* tetragonal Mg-Rh-Ag compound Mg6RhAg (space group I4/mmm): GGA-PBEsol lowest optical phonon frequency at Γ (imaginary shown as negative) 78.49 cm-1
* ZrZnCu (space group P-6m2): r2SCAN+rVV10 DOS within ~0.2 eV of E_F 0.579 states/eV per atom, average electron speed at the Fermi level 4.617 10⁵ m/s, polarization-averaged intraband plasma energy 4.879 eV, c-axis unscreened plasma energy 7.081 eV, product of resistivity and electron mean free path, averaged over directions 10.81 10⁻¹⁶ Ω m², in-plane ρ_0 × λ (⊥ c) 21.27 10⁻¹⁶ Ω m²
* rhombohedral CaY2SnO6 (calcium yttrium tin oxide) (space group R3), +4.5% biaxial strain parallel to (10-10), zero out-of-plane strain: HSE average nearest-neighbour interatomic distance 2.175 Å, smallest first-neighbour distance of oxygen 2.093 Å, maximum first-shell O–neighbour separation r_max 2.687 Å
* monoclinic Ag2BaSiTe3Se (space group Cm): r²SCAN (remark: without LO-TO splitting) highest optical phonon frequency at Γ 397 cm-1